DFT results

We ran the study of a defect (r2SCAN, against HSE06's band edges) on Ir on B's site in zinc-blende BP [F-43m] and found that its mid-gap defect formation energy in the most favourable chemical-potential limit is 3.79 eV.
We ran the study of a defect (r2SCAN, against HSE06's band edges) on a Pd(i) center in BaSn3O4 [P-62c, #190] and found that its mid-gap defect formation energy in the most favourable chemical-potential limit is 1.33 eV and its energy to form the interstitial from its elemental reservoir at a mid-gap Fermi level is 0.32 eV.
When a Ni(Zr) center in ferroelectric orthorhombic zirconium oxide is calculated with the study of a defect (r2SCAN, against HSE06's band edges), the mid-gap defect formation energy in the most favourable chemical-potential limit is 0.68 eV.
When a Tl(Zn) center in ordered Cd0.2Zn0.8Te [P3m1, #156] is calculated with the study of a defect (r2SCAN+rVV10, against HSE06's band edges), the mid-gap defect formation energy in the most favourable chemical-potential limit is 0.85 eV.
We ran the study of a defect (r2SCAN+rVV10, against HSE06's band edges) on As on O's site in alpha-PtO2 [P-3m1] and found that its mid-gap defect formation energy in the most favourable chemical-potential limit is 4.49 eV.
We ran the study of a defect (r2SCAN, against HSE06's band edges) on interstitial Ag in PdGe64 [R-3m] and found that its mid-gap defect formation energy in the most favourable chemical-potential limit is 2.00 eV and its energy to form the interstitial from its elemental reservoir at a mid-gap Fermi level is 2.00 eV.
We ran the study of a defect (r2SCAN+rVV10, against HSE06's band edges) on interstitial O in MgZnSn2As4 [I-4] and found that its mid-gap defect formation energy in the most favourable chemical-potential limit is 3.18 eV and its energy to form the interstitial from its elemental reservoir at a mid-gap Fermi level is -1.47 eV.
We ran the study of a defect (r2SCAN, against HSE06's band edges) on Na on Cd's site in HgCd2O3 [R-3m] and found that its mid-gap defect formation energy in the most favourable chemical-potential limit is 1.07 eV.
We ran the study of a defect (r2SCAN, against HSE06's band edges, with one trapped carrier's self-interaction removed) on an Al(i) center in Cu2Nb8O21 [C2/m, #12] and found that its mid-gap defect formation energy in the most favourable chemical-potential limit is 3.09 eV and its energy to form the interstitial from its elemental reservoir at a mid-gap Fermi level is -3.03 eV.
When a V(Al) center in calcium ferrite-type CaAl2O4 is calculated with the study of a defect (r2SCAN, against HSE06's band edges, with one trapped carrier's self-interaction removed), the mid-gap defect formation energy in the most favourable chemical-potential limit is 0.62 eV.
When Sn on Te's site in BaTe2O6 [Cmcm] is calculated with the study of a defect (r2SCAN, against HSE06's band edges, with one trapped carrier's self-interaction removed), the mid-gap defect formation energy in the most favourable chemical-potential limit is 1.30 eV and the defect formation energy at mid-gap on the lowest-energy site under the most favorable growth conditions is 1.30 eV.
When a P(i) center in Cu2GaAlS4 [I-4, #82] is calculated with the study of a defect (r2SCAN, against HSE06's band edges), the mid-gap defect formation energy in the most favourable chemical-potential limit is 3.26 eV and the energy to form the interstitial from its elemental reservoir at a mid-gap Fermi level is 3.22 eV.
We ran the study of a defect (r2SCAN+rVV10, against HSE06's band edges) on interstitial As in Bi4GeSe7 [P-3m1] and found that its mid-gap defect formation energy in the most favourable chemical-potential limit is 1.04 eV and its energy to form the interstitial from its elemental reservoir at a mid-gap Fermi level is 0.92 eV.
We ran the study of a defect (r2SCAN, against HSE06's band edges) on interstitial O in HfO2 [Pca21] and found that its mid-gap defect formation energy in the most favourable chemical-potential limit is 1.15 eV and its energy to form the interstitial from its elemental reservoir at a mid-gap Fermi level is 0.05 eV.
We ran the study of a defect (r2SCAN+rVV10, against HSE06's band edges) on Ge on Sb's site in SbS2 [C2/m] and found that its mid-gap defect formation energy in the most favourable chemical-potential limit is 0.52 eV.
We ran the study of a defect (r2SCAN, against HSE06's band edges) on a P(i) center in zirconium tungstate (ZrW2O8) [P2_13, #198] and found that its mid-gap defect formation energy in the most favourable chemical-potential limit is 1.65 eV and its energy to form the interstitial from its elemental reservoir at a mid-gap Fermi level is -1.48 eV.
When an Ag(Mg) center in magnesium orthovanadate (Mg3V2O8) [Cmce, #64] is calculated with the study of a defect (r2SCAN, against HSE06's band edges), the mid-gap defect formation energy in the most favourable chemical-potential limit is 1.37 eV.
We ran the study of a defect (r2SCAN, against HSE06's band edges) on a Mn(In) center in indium(III) phosphide (InP) and found that its mid-gap defect formation energy in the most favourable chemical-potential limit is 0.77 eV.
When interstitial Zn in Lu2Hf2O7 [C2/m] is calculated with the study of a defect (r2SCAN, against HSE06's band edges), the mid-gap defect formation energy in the most favourable chemical-potential limit is 0.62 eV and the energy to form the interstitial from its elemental reservoir at a mid-gap Fermi level is 0.62 eV.
We ran the study of a defect (r2SCAN+rVV10, against HSE06's band edges) on a N(O) center in Pb2Ti3O8 [C2/m, #12] and found that its mid-gap defect formation energy in the most favourable chemical-potential limit is 1.89 eV and its defect formation energy at mid-gap on the lowest-energy site under the most favorable growth conditions is 1.89 eV.
We ran the study of a defect (r2SCAN, against HSE06's band edges) on a Ni(i) center in ordered In1.5Ga0.5O3 [Ia-3, #206] and found that its mid-gap defect formation energy in the most favourable chemical-potential limit is 0.95 eV and its energy to form the interstitial from its elemental reservoir at a mid-gap Fermi level is 0.95 eV.
When interstitial Mg in wurtzite InSb [P63mc] is calculated with the study of a defect (r2SCAN+rVV10, against HSE06's band edges), the mid-gap defect formation energy in the most favourable chemical-potential limit is 1.12 eV and the energy to form the interstitial from its elemental reservoir at a mid-gap Fermi level is 0.55 eV.
When a Hf(Mo) center in Ba7Sr5Mo4N16 [P2_1, #4] is calculated with the study of a defect (r2SCAN, against HSE06's band edges), the mid-gap defect formation energy in the most favourable chemical-potential limit is 2.11 eV.
We ran the study of a defect (r2SCAN, against HSE06's band edges) on a Cd(Si) center in monoclinic Cu2SiS3 and found that its mid-gap defect formation energy in the most favourable chemical-potential limit is 1.39 eV.